DFT results

As2 In5 P1 Sb2 in R3m, no. 160, (11-20) face, 4.5 Å thick layer by DFT-PBE -> calculated smallest direct gap 1.548 eV
α-quartz germanium(IV) oxide, (0001) face, 5.8 Å thick layer by HSE06@PBE -> calculated smallest direct gap 3.593 eV; vs expt.: bulk GeO2 (hexagonal, quartz type, P3121): band gap = 6.6 eV
Mo1 S3 Te1 V1 in Pm, no. 6, ultrathin sheet, 2-layer by PBE+D3(BJ) -> mean NN distance 2.409 Å, out-of-plane distance between the outermost atoms 9.729 Å, average interlayer spacing 6.261 Å
Au in Im-3m, (110) surface, 4.7 Å film by PW91 -> average DOS within approximately ±0.2 eV of the Fermi level 0.335 states/eV per atom
Ru-Rh compound RuRh in R-3m, no. 166 by PW91 -> average DOS within approximately ±0.2 eV of the Fermi level 1.068 states/eV per atom, Fermi velocity averaged over the Fermi surface 5.946 10⁵ m/s
ZrSiC2 in P63mc, (10-10) surface, 8.6 Å film by MACE-MPA-0 (machine-learned potential) -> E_surf 0.7 J/m2
Cd4 S3 Se3 Zn2 in P3m1, no. 156 by DFT-PBEsol -> calculated largest energy gap near the Fermi level 0.629 eV, calculated occupied-unoccupied gap 0.629 eV
W3MoTe8 (tungsten molybdenum telluride) in P-6m2, no. 187, Sb on the W site (site 2 of 2), 1/9 substitution by DFT-PBE -> calculated occupied-unoccupied gap 0.000 eV
Hg2 Se1 Te1 in P3m1, no. 156, (11-20) face, 6.9 Å thick layer by hybrid DFT (HSE06) -> electron affinity χ 4.2 eV
SiO2 in Cc, (010) surface, 8.8 Å film by DFT-PBE -> E_surf 1.8 J/m2; vs expt.: SiO2 (amorphous): mean surface energy = 0.27 J/m² (surface enthalpy)
Co-Ag compound CoAg in P-6m2, no. 187, (11-20) face, 9.3 Å thick layer by DFT (LDA) -> average DOS within approximately ±0.2 eV of the Fermi level 1.262 states/eV per atom, maximum spin magnetic moment on a single atom 1.748 μ_B
rock-salt SnTe in Fm-3m, neutral Te vacancy, 32-atom cell by DFT (r2SCAN) -> average outward displacement of the defect's nearest neighbors -0.221 Å, largest displacement of a host atom 0.643 Å
Ac4 Br1 Cl3 O4 in I4mm, no. 107 by DFT-PBEsol -> formation energy -3.2 eV/atom
Li-Ca-Ag compound LiCa2Ag3 in P-3m1, no. 164 by PET-OMat-S (machine-learned potential) -> maximum phonon frequency at Γ (simulation cell) 215.8 cm-1
Pb2 Se3 Sn4 Te3 in P2/m, no. 10, Ga on the Pb site (next to 2 Se and 4 Te), 1/4 substitution by rev-vdW-DF2 -> substitution energy 0.5 eV
BN, Se substituting for N in a sheet, 1 in 16 by DFT-PBEsol -> substitution energy 5.7 eV
hexagonal InGaO3 in P63/mmc by PBEsol+D3(BJ) -> calculated smallest direct gap 1.666 eV; vs expt.: InGaO3 (β-Ga2O3 type, C2/m): band gap = 3.3 eV (approximate)
H1 Mo1 N1 Ti1 in R3m, no. 160, (11-20) face, 8.9 Å thick layer by DFT-PBE -> E_surf 2.3 J/m2
normal spinel Mg2SnO4 in Fd-3m, In substituting for Sn, 1 in 4 by DFT (r2SCAN) -> calculated largest energy gap near the Fermi level 2.522 eV, calculated occupied-unoccupied gap 0.000 eV
MgCd2ZnS4 (magnesium cadmium zinc sulfide) in P3m1, no. 156 by DFT-PBEsol -> electron effective mass 0.16 m_e
zinc monoselenide, (110) thin film, film thickness ~12 Å by PBE+D3(BJ) -> electron affinity χ 3.9 eV
FePd in R-3m, Pt substituting for Fe, 1 in 16 by DFT-PBE -> average DOS within approximately ±0.4 eV of the Fermi level 0.966 states/eV per atom, spin polarisation near the Fermi level -63.08 %, total magnetization of the cell 48.69 μ_B, maximum spin magnetic moment on a single atom 2.965 μ_B
Hf3 S9 Se1 Zr2 in Cm, no. 8 by rVV10 -> average volume per atom 23 A^3/atom
HfMoN2 (hafnium molybdenum nitride) in P-6m2, no. 187, (11-20) face, 3.6 Å thick layer by DFT-PBEsol (remark: doubtful: it includes the strain energy of another functional's geometry) -> E_surf 1.7 J/m2